At the r²SCAN+rVV10 level, a free-standing (210) slab of antipolar orthorhombic (Pbca) ZrO₂ with 7 cation layers (pristine surface, indexed using lattice parameters 10.1, 5.3 and 5.1 Å) (remark: not checked against measurements) shows an effective coordination number (ECN) in cation layer 1, counting from the face with higher E_vac of 4.6, an effective coordination number (ECN) in cation layer 2, counting from the face with higher E_vac of 6.6, an effective coordination number (ECN) in cation layer 3, counting from the face with higher E_vac of 6.8, an effective coordination number (ECN) in cation layer 4, counting from the face with higher E_vac of 6.8, an effective coordination number (ECN) in cation layer 5, counting from the face with higher E_vac of 6.9 and an effective coordination number (ECN) in cation layer 6, counting from the face with higher E_vac of 6.7. According to r²SCAN+rVV10, a free-standing (011) film of 12 cation layers cut from polar orthorhombic (Pca21) HfO2 (polar axis c, 1×2 cell, with 1 × (O²⁻ added on the positive face and O²⁻ taken off on the negative face) per 74 Å² cell) (remark: not checked against measurements) has an effective coordination number in cation layer 1, counted from the positively polarized surface of 5.2, an effective coordination number in cation layer 2, counted from the positively polarized surface of 6.8, an effective coordination number in cation layer 3, counted from the positively polarized surface of 6.9, an effective coordination number in cation layer 4, counted from the positively polarized surface of 6.8, an effective coordination number in cation layer 5, counted from the positively polarized surface of 6.8 and an effective coordination number in cation layer 6, counted from the positively polarized surface of 6.8. According to r²SCAN+rVV10, a freestanding (101)-oriented tetragonal Hf₀.₅Zr₀.₅O₂ (P42/nmc) thin film with a thickness of 8 cation layers (indices based on a 3.6 × 3.6 × 5.2 Å unit cell, alternating Hf/Zr layers, 4 substitution(s) of 2 F for one O per 45 Å² on each side) (remark: not checked against measurements; the film left that phase as it relaxed, and what it became depends on the search) has an effective coordination number (ECN) in cation layer 1, counting from the face with higher E_vac of 6.3, an effective coordination number (ECN) in cation layer 2, counting from the face with higher E_vac of 6.6, an effective coordination number (ECN) in cation layer 3, counting from the face with higher E_vac of 6.5, an effective coordination number (ECN) in cation layer 4, counting from the face with higher E_vac of 6.3, an effective coordination number (ECN) in cation layer 5, counting from the face with higher E_vac of 6.4 and an effective coordination number (ECN) in cation layer 6, counting from the face with higher E_vac of 6.6. At the r²SCAN+rVV10 level, a free-standing (10-10) film of 2 cation layers cut from hexagonal (P-3m1) La2O3 (pristine surface, indexed using lattice parameters 3.9, 3.9 and 6.1 Å) (remark: not checked against measurements; it may have no barrier to the lower form; only metastable) shows an effective coordination number (ECN) in cation layer 1 from the surface, top and bottom averaged of 4.5. At the r²SCAN+rVV10 level, an isolated TiO₂(112) slab of 6 cation layers cleaved from bulk anatase (I41/amd) (surface loading of 4 H₂O for every 29 Å² of each face) (remark: not checked against measurements) shows an effective coordination number (ECN) in cation layer 1 from the surface, top and bottom averaged of 5.6, an effective coordination number (ECN) in cation layer 2 from the surface, top and bottom averaged of 5.9 and an effective coordination number (ECN) in cation layer 3 from the surface, top and bottom averaged of 6.0.